With PBEsol ΔSCF on r2SCAN+rVV10 geometries, we obtain for a surface Ga atom (bonded to 3 N, and to C of the adsorbate; 0.1 Å above the adsorbate-free surface's top heavy atom) beside intact adsorbed CO on bare GaN(10-10) (coverage 1.01 per nm²) (remark: its lab check passed, but had no case like this; its calibration, in a metal, may not carry over) an EB(Ga 2p3/2) (adsorbate-free surface E_vac = 0, calibrated to one experimental line) of 1121.85 eV.